At the DFT-PBEsol level, monoclinic WMoTa2Si2C6 (space group Cm) shows a bulk modulus of 221 GPa.
At the BLYP+D3 level, a Ba dopant on a Rb site (Ba_{Rb}) in cubic AlLiRb2H6 (space group Fm-3m) (1 in 8) (remark: doubtful: it includes the strain energy of another functional's geometry) shows a substitution energy of -0.35 eV.